Computed values

With r2SCAN, we obtain for the (110) surface of Ir$_4$Pt$_5$ (space group I4/mmm, tetragonal) (thickness t = 11.7 Å) a surface formation energy of 2.89 J/m2.
With BEEF-vdW, we obtain for the (11$\bar{2}$0) surface of Au$_3$Cu (space group R$\bar{3}$m, rhombohedral) (thickness t = 8.5 Å) (remark: doubtful: it includes the strain energy of another functional's geometry) a surface formation energy of 0.98 J/m2.
Calculations on the (11$\bar{2}$0) surface of LiLuTe$_2$ (space group R$\bar{3}$m, rhombohedral) (thickness t = 10.5 Å) with vdW-DF2 (remark: doubtful: it includes the strain energy of another functional's geometry) yield a surface formation energy of 0.58 J/m2.
Calculations on the (100) surface of ScPd$_2$Cu (space group I4/mmm, tetragonal) (thickness t = 4.0 Å) with r2SCAN yield a surface formation energy of 1.69 J/m2.
Calculations on the (001) surface of Mg3WN3 (space group Cmcm) (8.9 Å film) with PBEsol yield a surface formation energy of 1.07 J/m2.
With optB86b-vdW, we obtain for the (11$\bar{2}$0) surface of Pt$_2$SnBi (space group P$\bar{6}$m2, hexagonal) (thickness t = 10.6 Å) (remark: doubtful: it includes the strain energy of another functional's geometry) a surface formation energy of 1.00 J/m2.
Calculations on the (101) surface of FeRh$_2$Al$_3$ (space group P4/mmm, tetragonal) (thickness t = 8.3 Å) with SevenNet-0 (machine-learned potential) yield a surface formation energy of 2.45 J/m2.
With PET-OMat-S (machine-learned potential), we obtain for the (110) surface of La$_2$CrGa$_6$ (space group Fm$\bar{3}$m, cubic) (thickness t = 12.6 Å) (remark: not the ground state) a surface formation energy of 1.08 J/m2.